Simulation summary

| Compound | Symmetry | Theory | Result |
|---|---|---|---|
| ScNiSi2 | Cmcm | DFT (r2SCAN) | Bader volume averaged over Sc sites 11.0 Å³; Bader volume averaged over Ni sites 15.3 Å³; Bader volume averaged over Si sites 16.3 Å³ |
| Sr3B2Se6 | C2/c, No. 15 | r2SCAN+rVV10 | Bader volume averaged over Sr sites 19.3 Å³; Bader volume averaged over B sites 8.4 Å³; Bader volume averaged over Se sites 35.3 Å³ |
| CaCuMnTe3 | P2_1/m, No. 11 | r2SCAN+rVV10 | Bader volume averaged over Ca sites 14.6 Å³; Bader volume averaged over Cu sites 14.6 Å³; Bader volume averaged over Mn sites 13.2 Å³; Bader volume averaged over Te sites 36.8 Å³ |
| Hf5Rh2In4 | Pbam, No. 55 | DFT (r2SCAN) | Bader volume averaged over Hf sites 16.2 Å³; Bader volume averaged over Rh sites 22.4 Å³; Bader volume averaged over In sites 23.7 Å³ |
| Ca2RhCuIn | Imm2, No. 44 | DFT (r2SCAN) | Bader volume averaged over Ca sites 14.7 Å³; Bader volume averaged over Rh sites 29.6 Å³; Bader volume averaged over Cu sites 22.6 Å³; Bader volume averaged over In sites 28.6 Å³ |
| Ca3Ni6RuB2 | R-3m, No. 166 | DFT (r2SCAN) | Bader volume averaged over Ca sites 12.5 Å³; Bader volume averaged over Ni sites 14.3 Å³; Bader volume averaged over Ru sites 22.2 Å³; Bader volume averaged over B sites 8.1 Å³ |
| NiPtZnIn | F-43m, No. 216 | DFT (r2SCAN) | Bader volume averaged over Ni sites 13.0 Å³; Bader volume averaged over Pt sites 20.4 Å³; Bader volume averaged over Zn sites 11.6 Å³; Bader volume averaged over In sites 14.5 Å³ |
| K2AuH | Cmcm, No. 63 | r2SCAN+rVV10 | Bader volume averaged over K sites 23.9 Å³; Bader volume averaged over Au sites 38.6 Å³; Bader volume averaged over H sites 25.6 Å³ |
| Cs2HgOH | P21/m | r2SCAN+rVV10 | Bader volume averaged over Cs sites 41.6 Å³; Bader volume averaged over Hg sites 54.1 Å³; Bader volume averaged over O sites 19.0 Å³; Bader volume averaged over H sites 4.3 Å³ |
| C16H12O10 | P-1, No. 2 | r2SCAN+rVV10 | Bader volume averaged over C sites 8.6 Å³; Bader volume averaged over H sites 3.8 Å³; Bader volume averaged over O sites 16.9 Å³ |
| MnAl | Pmma | DFT (r2SCAN) | Bader volume averaged over Mn sites 15.7 Å³; Bader volume averaged over Al sites 12.4 Å³ |
| Ag2SnTe2Se | Cmc2_1, No. 36 | r2SCAN+rVV10 | Bader volume averaged over Ag sites 24.9 Å³; Bader volume averaged over Sn sites 24.8 Å³; Bader volume averaged over Te sites 39.4 Å³; Bader volume averaged over Se sites 32.4 Å³ |